First-principles data

Crystal & Space group & Case & Theory & Remark & Result \\
\hline
Y4S3O4 & Amm2 & at 1.5 GPa & GGA-PBEsol & - & reciprocal of the direction-averaged inverse hole effective mass 0.880 m0 \\
KCdBiBr$_6$ & P312 & - & LDA & - & electron effective mass m* 0.71 m0 \\
LuOH & F-43m & - & r²SCAN & without LO-TO splitting & highest optical phonon frequency at Γ 1145 1/cm \\
Y2ScInN4 & I-4m2 & - & AM05 & - & onset energy of strong light absorption (abs. coeff. 10/μm) 1.730 eV; R(589 nm) 33.33 %; n(589 nm) 3.603; extinction coefficient k at 589 nm 0.655; n(193 nm) 2.111; extinction coefficient k at 193 nm 1.774 \\
Mo$_2$IrCu$_2$Pt$_3$ & Pmm2 & - & r²SCAN & - & volume per atom 14.4 A^3/atom \\
NaAlS$_2$ & R$\bar{3}$m & fixed AgAlS$_2$ cell & PBEsol+U & - & reciprocal of the direction-averaged inverse hole effective mass 0.754 m0 \\
YIrGe$_2$ & Cmcm & at 9 GPa & HSE & - & calculated bandgap energy 0.00 eV \\
TiZnCu2S4 & Pmn21 & - & HSE & - & volume per atom 19.2 A^3/atom \\